First-principles data

r2SCAN gives Y4RuNi3 [I4/mmm] (I4/mmm order with 42% unlike pairs) a formation energy of -0.34 eV per atom.
MACE-MPA-0 (machine-learned potential) predicts that Y6In2O (yttrium indium oxide) [Fm-3m] has a Voigt–Reuss–Hill shear modulus of 31.94 GPa, a VRH-averaged elastic modulus E of 80.98 GPa, a C11 of 90.93 GPa, a C12 of 41.64 GPa, a C44 of 38.00 GPa and a Hill-averaged Poisson ratio of 0.268.
rVV10 predicts that C6H8N2O2 [P2_1/c] has a harmonic average of the effective mass of holes over crystal directions of 2.849 m_e.
PBEsol predicts that CsNaBr2 (cesium sodium bromide) [P4/nmm] has a harmonic average of the effective mass of holes over crystal directions of 1.244 m_e.
r2SCAN gives La2RhPt3Ge4 (lanthanum rhodium platinum germanide) [P-4m2] a crystal density of 10.86 g/cm³, a mean nearest-neighbour (NN) spacing of 2.672 Å, a lattice parameter along the a axis of 4.353 Å, a lattice parameter c of 10.13 Å and a d_avg (Ge site to first-shell neighbours) of 2.523 Å.
PET-OMat-S (machine-learned potential) predicts that RuCu3Al6 [P3m1] has a Voigt–Reuss–Hill shear modulus of 62.10 GPa, a VRH-averaged elastic modulus E of 157.3 GPa, a C11 of 190.9 GPa, a C12 of 84.57 GPa, a C13 of 53.00 GPa and a C33 of 250.8 GPa.
SCAN+rVV10 gives cinnabar CdTe (shear strain of +3.6% between the [11-20] and [0001] directions) a median optical transition energy of 3.548 eV, a strain energy per atom of 2.437 meV atom⁻¹ and a τ_shear of 0.667 GPa.
r2SCAN predicts that Hf4Mn2Fe3Co3 intermetallic [C2/m] (remark: doubtful: it includes the strain energy of another functional's geometry) has a formation energy of -0.24 eV per atom.
r2SCAN predicts that BaIn6Si2 [P4/mmm] has a formation energy of -0.10 eV per atom.
HSE06 gives Ag4SSe3Te4Y4 [Pm] (shear strain of +3.6% between the [001] and [010] directions) (remark: doubtful) an electron band mass of 0.56 m_e.
PBEsol predicts that Y2Pd5Si2 (yttrium palladium silicide) [P4/mmm] has a K_0 of 146 GPa.
PET-OMat-S (machine-learned potential) gives Na2InBiCl6 (sodium indium bismuth chloride) [R3] a C44 of 6.69 GPa, a Hill-averaged Poisson ratio of 0.346, a speed of sound (longitudinal, polycrystalline) of 2.792 km/s, a polycrystalline shear wave velocity of 1.354 km/s and a Θ_D (elastic) of 145.0 K.
r²SCAN+rVV10 gives CaCu2As2 [P4/nmm] (remark: doubtful) an optical extinction coefficient at a wavelength of 589 nm of 1.297.
HSEsol gives Ti5Fe4Ni intermetallic [P4/mmm] an atomic volume of 12.4 Å^3/atom.
r2SCAN gives Br3Ca2Cl4Cs4I [Amm2] (uniaxial strain ε = -0.5% along [010]) (remark: doubtful) a harmonic average of the effective mass of holes over crystal directions of 1.870 m_e.
MACE-MPA-0 (machine-learned potential) gives Pd5Cu [P4/mmm] an atomic volume of 15.0 Å^3/atom.